{"formula": "amorphous Al2O3 on an amorphous InGa3Zn2O8 substrate", "case": "Zn atom (bonded to 5 O at 2.00 to 2.27 Å; bonded to the added O; 5.8 Å into the amorphous InGa3Zn2O8 from the interface) at interstitial O (charge 0; 6.4 Å into the amorphous InGa3Zn2O8 from the interface) in a stack", "xc": "PBEsol ΔSCF on HSE06 geometries", "remark": "atoms' shifts narrowly missed their lab check; one small model of the interface; includes a wider rearrangement of the stack; atoms move off their sites", "Zn 2p binding energy shift with respect to the same atom without the defect [eV]": -0.10, "ΔEB^initial(Zn 2p) vs. the same atom without the defect [eV]": -0.07, "final-state contribution to the Zn 2p core-level shift relative to the same atom without the defect [eV]": -0.03}
{"formula": "amorphous oxide of Ga and Zn in the atomic ratio 1:5", "case": "Zn atom (bonded to 4 O at 1.91 to 2.02 Å), defect-free, quenched sample 5", "xc": "r2SCAN meta-GGA", "remark": "such values missed their lab check; a learned potential made the glass; the sign means little, as η is near 1", "⁶⁷Zn quadrupole coupling constant (C_Q) [MHz]": -22.0, "electric-field-gradient (EFG) asymmetry η": 0.93}
{"formula": "zircon (ZrSiO4)", "case": "Si vacancy (V_Si), net spin 2 μB at charge 0 and 1 μB at charge -1", "xc": "HSE06 hybrid DFT", "remark": "the same atoms are lower as another defect", "(0/-) acceptor level above the valence band [eV]": 2.28, "(0/-) acceptor level below the conduction band [eV]": 4.18}
{"formula": "alpha-quartz SiO2", "case": "defect pair of an O vacancy and a Hf-for-Si substitution (V_O–Hf_Si), charge +2, atom: O with 1 Si at 1.61 Å and 1 Hf at 1.94 Å, 1.9 Å from the defect", "xc": "r²SCAN ΔSCF", "remark": "such values missed their lab check", "core-hole screening component of the oxygen 1s XPS chemical shift vs. the defect-free crystal [eV]": -0.64}
{"formula": "RhSi", "sg": "Pnma", "case": "freestanding 0.77-nm-thick (010)-oriented thin film, 5 atomic layers", "xc": "r2SCAN meta-GGA", "remark": "magnetic here, unlike the bulk, perhaps spuriously", "relaxed interlayer spacing d_1,2 (layers numbered from the top) [angstrom]": 1.373, "relaxed interlayer spacing d_2,3 (layers numbered from the top) [angstrom]": 1.582, "relaxed interlayer spacing d_3,4 (layers numbered from the top) [angstrom]": 1.582}
{"formula": "amorphous oxide of In and Ga in the atomic ratio 1:2", "case": "O atom (bonded to 1 In and 2 Ga; 2.90 Å from the defect) at interstitial H (charge +1; as a hydroxyl; nearest metals Ga at 2.3 Å, In at 2.6 Å, In at 2.6 Å, Ga at 2.7 Å and Ga at 2.7 Å)", "xc": "r2SCAN meta-GGA", "remark": "such values missed their lab check; a learned potential made the glass", "¹⁷O quadrupole coupling constant (C_Q) [MHz]": 5.39, "electric-field-gradient (EFG) asymmetry η": 0.57}
{"formula": "amorphous InGaZnO_x (In/Ga/Zn molar ratio 2/1/3)", "case": "O atom (neighbours Zn at 1.98 Å (which has 4 O), In at 2.08 Å (5 O), Zn at 2.28 Å (5 O), In at 2.30 Å (5 O); 2.66 Å from the defect) at interstitial H (charge -1; as H on metal; nearest metals Zn at 1.6 Å, In at 1.9 Å, In at 3.1 Å, In at 3.3 Å and Zn at 3.5 Å)", "xc": "r2SCAN meta-GGA", "remark": "not checked against measurements; a learned potential made the glass; usually not the lowest form at this charge; without the cell's charged background, about 0.2 eV higher per unit of positive charge; with the core hole its sign may differ", "initial-state O 1s binding energy relative to the average for oxygen in the defect-free film [eV]": -0.30, "initial-state ΔBE(O 1s) vs. the same atom without the defect [eV]": -0.55}
{"formula": "θ-Al2O3", "sg": "C2/m", "case": "defect pair of a H interstitial and a Si-for-Al substitution (H_i–Si_Al), charge +1, spin 1/2, on the Al site with 4 O at a mean 1.77 Å, about C1 symmetry, nucleus: Si with 4 O at 1.66 to 1.70 Å, part of the defect, 1.92 Å from the atom with the most spin", "xc": "HSE06 hybrid DFT", "remark": "this charge is never the stable one", "integrated spin magnetization in the atom's Voronoi volume [electrons]": 0.051, "net s-electron spin within the atom's projector augmented-wave sphere [electrons]": 0.003, "p-projected spin magnetization within the atom's PAW sphere [electrons]": 0.020, "atomic d spin population ρd (PAW sphere) [electrons]": 0.021}
{"formula": "WC", "sg": "P-6m2", "case": "WC-type structure, in compression along [0001], other stresses relaxed", "xc": "r2SCAN meta-GGA", "lowest phonon frequency at 18% compressive strain (small-supercell wavevectors, translational modes excluded, negative if imaginary) [THz]": -1.03}
{"formula": "GaSb", "sg": "F-43m", "case": "in tension along [100], other stresses relaxed", "xc": "RPBE", "remark": "not checked against measurements", "engineering tensile strain at peak stress [%]": 27.5}
{"formula": "Si(100)-(2×1), with one Cl on each dimer atom", "case": "surface Si atom (bonded to Cl and 2 Si, and to C of the adsorbate; 1.9 Å below the adsorbate-free surface's top heavy atom; one of 2 alike) beside reacted CH2 (inserted into a surface Si-Si bond), coverage 0.85 per nm²", "xc": "PBEsol ΔSCF on r²SCAN+rVV10 geometries", "remark": "other products may be lower", "Si 2p3/2 BE (vs. E_vac of the adsorbate-free surface, one-point calibration to experiment) [eV]": 105.88, "Si 2p3/2 BE shift from the substrate signal [eV]": 0.87}
{"formula": "hydroxylated monoclinic HfO2(001), with 7.6 bridging OH per nm²", "case": "band of the O-H stretch of OH bonded to two Hf (the higher in wavenumber of 2 such; one mode per cell) at the reacting site after the step O-H* + O-MoO2Cl* → (O)2MoO2* + HCl (earlier: MoO2Cl2 binds at O-H and loses Cl as HCl), 1.1 nm² cell", "xc": "DFT (PBEsol)", "remark": "the product may have lower forms", "avg. bond length (stretching bonds) [angstrom]": 0.969}